Computed values

r²SCAN run on amorphous phase of In-Ga-Zn-O with 4:2:3 cation stoichiometry, O atom (bonded to 2 Ga and 1 Zn; 1.99 Å from the defect) at interstitial H (charge -1; as a hydroxyl; nearest metals Ga at 2.4 Å, Zn at 2.5 Å, Ga at 2.8 Å, Ga at 2.9 Å and In at 3.0 Å) (remark: such values missed their lab check; a learned potential made the glass; it may ionize in a larger cell; metals trap two of the electrons, and in HSE06 such forms are almost never as stable as charge +1; includes a lasting rearrangement of the glass; the sign means little, as η is near 1) finished: ¹⁷O quadrupolar coupling constant C_Q = -3.24 MHz, EFG asymmetry parameter η = 0.92
LAK on r²SCAN geometries run on low-density amorphous InGaZnO₄ (4.75 g/cm³), O atom (bonded to 1 In, 1 Ga and 1 Zn; 3.36 Å from the defect) at an O vacancy holding one H (charge -1; as H on metal; the missing O was bonded to 2 In, 1 Ga and 1 Zn; nearest metals Ga at 1.7 Å, Zn at 2.6 Å, In at 2.6 Å, In at 3.0 Å and Zn at 3.4 Å) (remark: such values missed their lab check; a learned potential made the glass; it may ionize in a larger cell; metals trap two of the electrons, and in HSE06 such forms are almost never as stable as charge +1; includes a lasting rearrangement of the glass) finished: ¹⁷O quadrupolar coupling constant C_Q = 5.11 MHz
r²SCAN run on In-Zn-O in the amorphous phase (In:Zn at. ratio 1:3), O atom (bonded to 1 In and 3 Zn at 1.97 to 2.07 Å), defect-free, quenched sample 2 (remark: such values missed their lab check; a learned potential made the glass) finished: ¹⁷O quadrupolar coupling constant C_Q = -2.66 MHz, EFG asymmetry parameter η = 0.37
r²SCAN run on amorphous phase of In-Ga-Zn-O with 2:1:1 cation stoichiometry, O atom (bonded to 2 In and 1 Zn; 3.31 Å from the defect) at interstitial H (charge +1; as a hydroxyl; nearest metals In at 2.6 Å, In at 2.7 Å, In at 2.7 Å, Zn at 2.8 Å and Ga at 3.2 Å) (remark: such values missed their lab check; a learned potential made the glass) finished: ¹⁷O quadrupolar coupling constant C_Q = 4.33 MHz, EFG asymmetry parameter η = 0.21
r²SCAN run on amorphous In-Ga-Zn oxide (In:Ga:Zn = 1:3:6), O atom (bonded to 1 In, 2 Ga and 1 Zn at 1.84 to 2.37 Å), defect-free, quenched sample 3 (remark: such values missed their lab check; a learned potential made the glass) finished: ¹⁷O quadrupolar coupling constant C_Q = 3.26 MHz, EFG asymmetry parameter η = 0.86
HSE06 on r²SCAN geometries run on amorphous In-Ga-Zn oxide (In:Ga:Zn = 1:3:2), O atom (bonded to 2 Ga and 1 Zn; 2.83 Å from the defect) at interstitial H (charge -1; as H on metal; nearest metals In at 1.8 Å, Zn at 2.2 Å, Zn at 2.9 Å, Zn at 2.9 Å and Ga at 3.1 Å) (remark: such values missed their lab check; a learned potential made the glass; usually not the lowest form at this charge; includes a lasting rearrangement of the glass) finished: ¹⁷O quadrupolar coupling constant C_Q = 5.62 MHz
r²SCAN run on In-Ga-O in the amorphous phase (In:Ga at. ratio 1:1), O atom (bonded to 1 In and 2 Ga; 3.75 Å from the defect) at an O vacancy holding one H (charge +1; as H on metal; the missing O was bonded to 2 In and 1 Ga; nearest metals In at 1.8 Å, In at 2.0 Å, Ga at 2.8 Å, In at 3.6 Å and Ga at 3.7 Å) (remark: such values missed their lab check; a learned potential made the glass; includes a lasting rearrangement of the glass) finished: ¹⁷O quadrupolar coupling constant C_Q = 3.65 MHz, EFG asymmetry parameter η = 0.45
LAK on r²SCAN geometries run on amorphous phase of In-Ga-Zn-O with 1:1:2 cation stoichiometry, O atom (bonded to 2 In, 1 Ga and 1 Zn; 3.69 Å from the defect) at an O vacancy holding two H (charge 0; as two H on metals; the missing O was bonded to 3 In and 1 Zn; nearest metals In at 2.1 Å, Zn at 2.3 Å, In at 2.5 Å, In at 2.6 Å and Zn at 3.4 Å) (remark: such values missed their lab check; a learned potential made the glass; includes a lasting rearrangement of the glass) finished: ¹⁷O quadrupolar coupling constant C_Q = -2.54 MHz
r²SCAN run on In-Zn-O in the amorphous phase (In:Zn at. ratio 1:1), O atom (bonded to 3 In and 1 Zn; 3.06 Å from the defect) at an O vacancy (charge 0; the missing O was bonded to 2 In and 1 Zn; nearest metals In at 1.7 Å, Zn at 2.0 Å, In at 2.2 Å, In at 3.1 Å and Zn at 3.8 Å) (remark: such values missed their lab check; a learned potential made the glass) finished: ¹⁷O quadrupolar coupling constant C_Q = 1.89 MHz, EFG asymmetry parameter η = 0.17
LAK on r²SCAN geometries run on amorphous phase of In-Ga-Zn-O with 3:1:1 cation stoichiometry, O atom (bonded to 3 In and 1 Zn; 3.88 Å from the defect) at interstitial H (charge -1; as H on metal; nearest metals Ga at 1.6 Å, Ga at 2.1 Å, Ga at 3.1 Å, In at 3.2 Å and In at 3.2 Å) (remark: such values missed their lab check; a learned potential made the glass; usually not the lowest form at this charge) finished: ¹⁷O quadrupolar coupling constant C_Q = 3.72 MHz
HSE06 on r²SCAN geometries run on amorphous In-Ga-Zn oxide (In:Ga:Zn = 1:2:1), O atom (bonded to 1 In, 2 Ga and 1 Zn; 3.92 Å from the defect) at interstitial H (charge +1; as a hydroxyl; nearest metals Zn at 2.5 Å, Zn at 2.5 Å, Zn at 2.5 Å, Ga at 3.2 Å and Ga at 3.2 Å) (remark: such values missed their lab check; a learned potential made the glass) finished: ¹⁷O quadrupolar coupling constant C_Q = 2.72 MHz
LAK on r²SCAN geometries run on amorphous form of Ga₂O₃, O atom (bonded to 3 Ga; 3.72 Å from the defect) at an O vacancy (charge 0; the missing O was bonded to 3 Ga; nearest metals Ga at 1.2 Å, Ga at 1.9 Å, Ga at 2.5 Å, Ga at 3.3 Å and Ga at 3.4 Å) (remark: such values missed their lab check; a learned potential made the glass; includes a lasting rearrangement of the glass) finished: ¹⁷O quadrupolar coupling constant C_Q = 3.05 MHz
r²SCAN run on Ga-Zn-O in the amorphous phase (Ga:Zn at. ratio 5:1), O atom (bonded to 3 Ga; 3.42 Å from the defect) (the higher in coupling of 2 such) at an O vacancy holding one H (charge +1; as H on metal; the missing O was bonded to 2 Ga and 1 Zn; nearest metals Ga at 1.9 Å, Ga at 2.0 Å, Ga at 3.2 Å, Ga at 3.3 Å and Zn at 3.5 Å) (remark: such values missed their lab check; a learned potential made the glass) finished: ¹⁷O quadrupolar coupling constant C_Q = 6.35 MHz, EFG asymmetry parameter η = 0.28
r²SCAN run on In-Ga-O in the amorphous phase (In:Ga at. ratio 3:1), O atom (bonded to 3 In; 3.07 Å from the defect) (the higher in coupling of 2 such) at interstitial H (charge -1; as H on metal; nearest metals In at 1.9 Å, In at 2.0 Å, Ga at 3.0 Å, In at 3.1 Å and In at 3.4 Å) (remark: such values missed their lab check; a learned potential made the glass; usually not the lowest form at this charge; includes a lasting rearrangement of the glass) finished: ¹⁷O quadrupolar coupling constant C_Q = 5.46 MHz, EFG asymmetry parameter η = 0.15
r²SCAN run on amorphous phase of In-Ga-Zn-O with 3:1:2 cation stoichiometry, O atom (bonded to 1 In, 1 Ga and 1 Zn; 2.87 Å from the defect) at an O vacancy (charge +2; the missing O was bonded to 1 In and 3 Zn; nearest metals Zn at 2.2 Å, In at 2.3 Å, Zn at 2.5 Å, Zn at 2.5 Å and Zn at 3.4 Å) (remark: such values missed their lab check; a learned potential made the glass) finished: ¹⁷O quadrupolar coupling constant C_Q = 5.64 MHz, EFG asymmetry parameter η = 0.54
LAK on r²SCAN geometries run on amorphous phase of In-Ga-Zn-O with 10:1:1 cation stoichiometry, O atom (bonded to 4 In at 2.16 to 2.41 Å), defect-free, quenched sample 2 (remark: such values missed their lab check; a learned potential made the glass) finished: ¹⁷O quadrupolar coupling constant C_Q = -1.42 MHz
HSE06 on r²SCAN geometries run on Ga-Zn-O in the amorphous phase (Ga:Zn at. ratio 1:1), O atom (bonded to 2 Ga and 1 Zn at 1.83 to 2.02 Å), defect-free, quenched sample 2 (remark: such values missed their lab check; a learned potential made the glass) finished: ¹⁷O quadrupolar coupling constant C_Q = 4.63 MHz
HSE06 on r²SCAN geometries run on amorphous In-Ga-Zn oxide (In:Ga:Zn = 1:1:4), O atom (bonded to 4 Zn; 2.93 Å from the defect) at an O vacancy holding one H (charge -1; as H on metal; the missing O was bonded to 1 In and 2 Zn; nearest metals Zn at 1.9 Å, Zn at 1.9 Å, In at 2.5 Å, Zn at 3.0 Å and Ga at 3.1 Å) (remark: such values missed their lab check; a learned potential made the glass; metals trap two of the electrons, and in HSE06 such forms are almost never as stable as charge +1; includes a lasting rearrangement of the glass) finished: ¹⁷O quadrupolar coupling constant C_Q = -1.82 MHz
HSE06 on r²SCAN geometries run on amorphous In-Zn oxide (In:Zn = 1:5), O atom (bonded to 1 In and 3 Zn; 3.48 Å from the defect) at an O vacancy holding one H (charge -1; as H on metal; the missing O was bonded to 4 Zn; nearest metals Zn at 1.8 Å, Zn at 1.9 Å, Zn at 2.2 Å, Zn at 2.8 Å and Zn at 3.4 Å) (remark: such values missed their lab check; a learned potential made the glass; it may ionize in a larger cell; metals trap two of the electrons, and in HSE06 such forms are almost never as stable as charge +1) finished: ¹⁷O quadrupolar coupling constant C_Q = 1.06 MHz
r²SCAN run on amorphous phase of In-Ga-Zn-O with 1:4:1 cation stoichiometry, O atom (bonded to 1 In and 3 Ga; to 1 In and 2 Ga without the defect; 2.43 Å from the defect) at an O vacancy holding one H (charge +1; as H on metal; the missing O was bonded to 3 Ga; nearest metals Ga at 1.8 Å, Ga at 2.0 Å, Ga at 2.2 Å, Ga at 3.1 Å and Zn at 3.1 Å) (remark: such values missed their lab check; a learned potential made the glass) finished: ¹⁷O quadrupolar coupling constant C_Q = 2.79 MHz, EFG asymmetry parameter η = 0.19
r²SCAN run on amorphous phase of In-Ga-Zn-O with 4:1:1 cation stoichiometry, O atom (bonded to 3 In and 1 Zn; 3.21 Å from the defect) at interstitial H (charge -1; as a hydroxyl; nearest metals Ga at 2.5 Å, In at 2.6 Å, In at 2.7 Å, Ga at 2.8 Å and In at 3.1 Å) (remark: such values missed their lab check; a learned potential made the glass; metals trap two of the electrons, and in HSE06 such forms are almost never as stable as charge +1; includes a lasting rearrangement of the glass) finished: ¹⁷O quadrupolar coupling constant C_Q = 1.90 MHz, EFG asymmetry parameter η = 0.67
LAK on r²SCAN geometries run on In-Ga-O in the amorphous phase (In:Ga at. ratio 1:2), O atom (bonded to 3 In and 1 Ga at 1.83 to 2.29 Å), defect-free, quenched sample 2 (remark: such values missed their lab check; a learned potential made the glass) finished: ¹⁷O quadrupolar coupling constant C_Q = -2.24 MHz
LAK on r²SCAN geometries run on amorphous In-Ga-Zn oxide (In:Ga:Zn = 3:2:1), O atom (bonded to 2 Ga; 3.78 Å from the defect) at an O vacancy (charge 0; the missing O was bonded to 2 In, 1 Ga and 1 Zn; nearest metals Zn at 1.7 Å, Ga at 1.7 Å, In at 2.6 Å, In at 3.0 Å and In at 3.7 Å) (remark: such values missed their lab check; a learned potential made the glass) finished: ¹⁷O quadrupolar coupling constant C_Q = 4.79 MHz
LAK on r²SCAN geometries run on amorphous form of In₂O₃, O atom (bonded to 4 In; 3.53 Å from the defect) at an O vacancy (charge 0; the missing O was bonded to 4 In; nearest metals In at 1.6 Å, In at 2.1 Å, In at 2.1 Å and In at 2.7 Å) (remark: such values missed their lab check; a learned potential made the glass; it may ionize in a larger cell) finished: ¹⁷O quadrupolar coupling constant C_Q = -2.03 MHz